Calculations on Ga$_2$AlN$_3$ (#71) (-3% uniaxial strain along [100], other dimensions held) with DFT-PBEsol yield an energy relative to the unstrained cell of 14.15 meV/atom and a uniaxial stress, positive in tension of -17.15 GPa.